Calculated properties

hydrogen interstitial near the interface between orthorhombic Hf0.5Zr0.5O2(100) and amorphous Al2O3 (orthorhombic Hf0.5Zr0.5O2, 0.2 Å from interface 2, O CN = 1 at q = +1, Al CN = 1 at q = -1) was studied in HSE06 hybrid DFT (remark: one site in one model; a metastable level; the H stays a proton, with its electrons on the stack's own atoms; its depth differs with its charge; this method missed its lab check), where its ε(0/-1) above the valence band of orthorhombic-phase Hf0.5Zr0.5O2 equals 2.50 eV, its (0/-1) CTL below the CBM of orthorhombic Hf0.5Zr0.5O2 equals 3.07 eV, its defect level (0/-1) above E_V of a-Al2O3 equals 2.02 eV and its depth of the (0/-1) defect level below the conduction band edge of amorphous Al2O3 equals 3.42 eV.
Within r2SCAN meta-GGA, an O vacancy complexed with NH near the o-Hf0.5Zr0.5O2(100)/a-SiO2 heterointerface (orthorhombic Hf0.5Zr0.5O2 side, distance to interface 1 = 0.3 Å) (remark: one site in one model; one charge is only metastable; the passivant doesn't stay bonded at the defect; includes a wider rearrangement of the stack; its depth differs with its charge; the same calculation in HSE06 missed its lab check) is found to have an ε(+6/+5) above the valence band of orthorhombic-phase Hf0.5Zr0.5O2 of -0.14 eV.